With r2SCAN, we obtain for an In atom (bonded to 6 O; 3.95 Å from the defect) at an O vacancy holding one H (charge -1; as H on metal; the missing O was bonded to 3 In; nearest metals In at 1.7 Å, In at 1.9 Å, In at 2.2 Å, In at 3.3 Å and In at 3.7 Å) in amorphous In-Zn oxide (In:Zn = 2:1) (remark: not checked against measurements; a learned potential made the glass; it may ionize in a larger cell; metals trap two of the electrons, and in HSE06 such forms are almost never as stable as charge +1; without the cell's charged background, about 0.2 eV higher per unit of positive charge; with the core hole its sign may differ) an initial-state In 1s core-level shift (CLS) from the mean In binding energy in the defect-free film of -0.15 eV and an In 1s binding energy shift without final-state effects, relative to the same atom in the absence of the defect of 0.02 eV.